PET-MAD-S 1.6+D3(BJ) (machine-learned potential) run on wurtzite GaN (space group P63mc), +1.2% biaxial strain in the (11-20) plane finished: ΔE vs. the undeformed cell = 4.016 meV/atom, avg. in-plane stress (+ = tension) = 4.677 GPa
DFT (PBE) run on Ga7AlP3As5 (space group Cm, No. 8), under uniaxial strain of -1.5% in the [001] direction finished: ΔE vs. the undeformed cell = 1.927 meV/atom, axial stress under uniaxial loading (tensile positive) = -1.711 GPa
SevenNet-l3i5 (machine-learned potential) run on Na2CuF4 (sodium copper fluoride) (space group P2_1/c, No. 14), +3% uniaxial deformation along [010], cell otherwise fixed finished: ΔE vs. the undeformed cell = 2.234 meV/atom, axial stress under uniaxial loading (tensile positive) = 1.833 GPa
rigid-ion Morse (force field) run on Ba3Sn2TiO9 (barium tin titanium oxide) (space group P4/mmm, No. 123), -0.8% (100) biaxial strain finished: ΔE vs. the undeformed cell = 1.534 meV/atom, avg. in-plane stress (+ = tension) = -2.287 GPa
PET-OMat-S (machine-learned potential) run on SrY2CoO5 (strontium yttrium cobalt oxide) (space group Immm, No. 71), -2.4% (001) biaxial strain finished: ΔE vs. the undeformed cell = 11.77 meV/atom, avg. in-plane stress (+ = tension) = -5.976 GPa
PBE+D3(BJ) run on In-Sn compound InSn (space group P6_3/mmc, No. 194), +0.5% (11-20) biaxial strain finished: ΔE vs. the undeformed cell = 0.151 meV/atom, avg. in-plane stress (+ = tension) = 0.175 GPa
optB88-vdW run on 2H-MoTe2, -0.75% (0001) biaxial strain finished: ΔE vs. the undeformed cell = 1.423 meV/atom, avg. in-plane stress (+ = tension) = -1.086 GPa
rigid-ion Morse (force field) run on wurtzite MgO (space group P6_3mc, No. 186), -2% (10-10) biaxial strain finished: ΔE vs. the undeformed cell = 2.940 meV/atom, avg. in-plane stress (+ = tension) = -1.888 GPa
rigid-ion Morse (force field) run on SnSiO4 (space group Cmmm), -0.8% biaxial strain in the (100) plane finished: ΔE vs. the undeformed cell = 1.706 meV/atom, avg. in-plane stress (+ = tension) = -3.423 GPa
r2SCAN meta-GGA run on V2CO (space group R-3m), +2% biaxial strain in the (0001) plane (remark: doubtful: it includes the strain energy of another functional's geometry) finished: ΔE vs. the undeformed cell = 3.993 meV/atom
PET-OMAD-S (machine-learned potential) run on ordered Ta0.25Nb0.75N (space group P-6m2, No. 187), under uniaxial strain of +1.5% in the [0001] direction finished: ΔE vs. the undeformed cell = 4.471 meV/atom, axial stress under uniaxial loading (tensile positive) = 9.062 GPa
MACE-MPA-0 (machine-learned potential) run on θ-TaN (space group P-6m2, No. 187), +2.4% (0001) biaxial strain finished: ΔE vs. the undeformed cell = 32.52 meV/atom, avg. in-plane stress (+ = tension) = 19.75 GPa